{"formula": "W(110) (clean surface)", "case": "Br atom (bonded to H, and to 2 W of the surface) of intact adsorbed HBr, coverage 0.88 × 10¹⁴ cm⁻²", "xc": "RPBE ΔSCF on r2SCAN+rVV10 geometries", "remark": "its lab check passed, but had no case like this; at best metastable, as a reacted form is lower", "core-level Br 3d5/2 binding energy (from the Fermi level, calibrated to one measured line) [eV]": 71.00}
{"formula": "oxygen vacancy close to the interface between amorphous Al2O3 and (-201) β-Ga2O3", "case": "3.4 Å into the amorphous Al2O3 from interface 1, at a site bonded to 3 Al, Fermi level at the VBM of β-Ga2O3, against O2 molecules", "xc": "HISS", "remark": "one site in one model; a lower structure may be missing; not checked against measurements", "formation energy (charge +2) [eV]": -3.48}
{"formula": "4H-carborundum", "case": "substitutional Cl impurity at the C site complexed with a substitutional Ti impurity at the Si site, most stable configuration of each charge state", "xc": "DD-r2SCAN", "remark": "the spin is unsure; not checked against measurements", "relaxation volume (charge +1, Fermi level at the valence band top) [Å³]": 16.7, "relaxation volume (charge +1, Fermi level at the conduction band bottom) [Å³]": 17.2, "slope of the formation energy with tensile biaxial strain in the (001) plane (charge +1, Fermi level at the valence band top) [meV/%]": -612, "slope of the formation energy with tensile strain under uniaxial stress along [100] (charge +1, Fermi level at the valence band top, minimum over orientations) [meV/%]": -255, "slope of the formation energy with tensile strain under uniaxial stress along [100] (charge +1, Fermi level at the valence band top, maximum over orientations) [meV/%]": -222}
{"formula": "hydroxylated m-ZrO2(-111) slab with 4.5 bridge-bonded OH per nm² of surface", "case": "I atom (bonded to Zr of the surface; accepting 2 H bonds from O) of reacted HI (split into I (on Zr) and H (on O)), coverage 0.75 × 10¹⁴ cm⁻²", "xc": "PBEsol ΔSCF on r2SCAN+rVV10 geometries", "remark": "its lab check passed, but had no case like this; other products may be lower", "core-level I 3d5/2 binding energy (from the vacuum level of the adsorbate-free surface, calibrated to one measured line) [eV]": 623.79}
{"formula": "wurtzite gallium mononitride", "case": "substitutional Si impurity at the Ga site complexed with a Ga-site vacancy, charge -2, C1 symmetry, local vibrational mode: the 6th highest of 6 found about its light atoms, in a phonon gap", "xc": "r²SCAN", "remark": "the defect has a further local mode, which wasn't calculated", "share of the mode's kinetic energy (on the defect's Si)": 0.44, "share of the mode's kinetic energy (on an N 1.80 Å from the defect's Si, the higher in share of 2 such)": 0.13, "share of the mode's kinetic energy (on an N 1.79 Å from the defect's Si)": 0.09, "share of the mode's kinetic energy (on an N 1.80 Å from the defect's Si, the lower in share of 2 such)": 0.05, "share of the mode's kinetic energy (on a nearby Ga)": 0.03, "angle of the motion from the c axis (for the defect's Si) [degrees]": 23}
{"formula": "amorphous ternary oxide containing indium and zinc in a mole ratio of 1 to 5", "case": "O atom (bonded to 3 Zn; 3.07 Å from the defect) at interstitial H (charge +1; as a hydroxyl; nearest metals Zn at 2.4 Å, Zn at 2.4 Å, Zn at 2.5 Å, In at 2.7 Å and Zn at 2.7 Å)", "xc": "r²SCAN", "remark": "not checked against measurements; a learned potential made the glass; without the cell's charged background, about 0.2 eV higher per unit of positive charge; with the core hole its sign may differ", "initial-state O 1s binding-energy shift (relative to its element's mean in the defect-free film) [eV]": -0.30, "initial-state O 1s binding-energy shift (relative to the same atom without the defect) [eV]": 0.39}
{"formula": "otherwise unpassivated Ge(001)-(2×1)", "case": "reaction I* + H* → HI(g) (recombinative desorption) at the two atoms of one dimer (Ge-I and Sn-H), surface supercell of 2.56 nm²", "xc": "r2SCAN+rVV10", "remark": "not checked against measurements", "reaction energy (to the separated products) [eV]": 1.90, "reaction energy (to the adsorbed products, before desorption) [eV]": 1.38, "desorption energy of the gaseous product [eV]": 0.52}
{"formula": "amorphous ternary oxide containing gallium and zinc in a mole ratio of 5 to 1", "case": "Ga atom (neighbours O at 1.82, 1.86, 1.88 and 1.92 Å; nearest metal Zn at 2.94 Å; 3.13 Å from the defect) at interstitial H (charge +1; as a hydroxyl; nearest metals Ga at 2.4 Å, Zn at 2.6 Å, Ga at 2.6 Å, Zn at 3.1 Å and Ga at 3.1 Å)", "xc": "r²SCAN", "remark": "such values missed their lab check; a learned potential made the glass; includes a lasting rearrangement of the glass", "quadrupole coupling C_Q of ⁷¹Ga [MHz]": -13.7, "field-gradient asymmetry η": 0.81}
{"formula": "thermal ALD of TiSi2 on Si/Ti-terminated C54-TiSi2(131) (axes a < b < c) from TiCpCl3, then SiH2Cl2", "case": "doses: 10 Pa for 2 s then 100 Pa for 10 s, with 5 s purges", "xc": "a mean-field microkinetic model on rev-vdW-DF2 (worse than guessing on published processes)", "remark": "this model missed its lab check; the model has no sink for the precursor's carbon, so any that stays limits growth; some by-products' volatility is assumed; saturation is unsure, as dense layers rebuild the surface; no growth of TiSi2, with solid SiC favoured; that may be false, as this functional puts deposition too far uphill", "net Si growth per cycle (200 °C) [atoms/nm²]": 0.00, "net Ti growth per cycle (200 °C) [atoms/nm²]": 0.00, "net Si growth per cycle (300 °C) [atoms/nm²]": 0.00, "net Ti growth per cycle (300 °C) [atoms/nm²]": 0.00, "net Si growth per cycle (400 °C) [atoms/nm²]": 0.00, "net Ti growth per cycle (400 °C) [atoms/nm²]": 0.00}
{"formula": "InGaZnO4 with an amorphous structure", "case": "O atom (bonded to 2 In, 1 Ga and 1 Zn; 3.65 Å from the defect) at an O vacancy with one H 2.3 Å away (charge -1; as H on metal; the missing O was bonded to 1 In and 2 Ga; the metals nearest to the vacant site are Ga at 1.5 Å, Zn at 1.6 Å, Zn at 2.3 Å, Ga at 2.5 Å and Ga at 3.0 Å)", "xc": "LAK on r2SCAN geometries", "remark": "such values missed their lab check; a learned potential made the glass; metals trap two of the electrons, and in HSE06 such forms are almost never as stable as charge +1", "quadrupole coupling C_Q of ¹⁷O [MHz]": -1.19}
{"formula": "o-hafnium(IV) oxide", "sg": "Pca21", "case": "substitutional F impurity at the O site complexed with a substitutional Zr impurity at the Hf site, charge 0, spin 1/2, on the O site with 3 Hf at a mean 2.10 Å, about C1 symmetry, nucleus: Hf with 7 O at 2.06 to 2.25 Å, 3.22 Å from the atom with the most spin", "xc": "r2SCAN on HSE06 geometries", "remark": "the electron may be partly the host's own", "net spin on the atom (in its Voronoi cell) [electrons]": 0.106}
{"formula": "amorphous ternary oxide containing indium and gallium in a mole ratio of 2 to 1", "case": "O atom (bonded to 2 In and 1 Ga; 3.53 Å from the defect) at an O vacancy holding two H (charge +2; as one H on metal and a hydroxyl; the missing O was bonded to 1 In and 2 Ga; nearest metals Ga at 1.8 Å, Ga at 2.0 Å, In at 2.6 Å, In at 3.3 Å and In at 3.3 Å)", "xc": "r²SCAN", "remark": "not checked against measurements; a learned potential made the glass; includes a lasting rearrangement of the glass; without the cell's charged background, about 0.2 eV higher per unit of positive charge; with the core hole its sign may differ", "initial-state O 1s binding-energy shift (relative to its element's mean in the defect-free film) [eV]": -0.43, "initial-state O 1s binding-energy shift (relative to the same atom without the defect) [eV]": 0.09}